rev-vdW-DF2//r2SCAN+rVV10 run on α-cristobalite SiO2(101) with 4.9 single Si-OH groups per nm², reaction O-AlMe(OiPr)* + H → O-Al(OiPr)(CH2)* + H2 (hydrogen abstraction by a radical; following O-H* + AlMe2(OiPr) → O-AlMe(OiPr)* + CH4; the grafted Al is bonded to one O and one OH of the surface), 1.63 nm² simulation cell (remark: not checked against measurements) finished: adsorption energy before reaction (negative if bound) = -0.08 eV, reaction energy (from the separated reactants to the separated products) = -0.21 eV, reaction energy (from the separated reactants to the adsorbed products, before desorption) = -0.29 eV, desorption energy of the gaseous product = 0.08 eV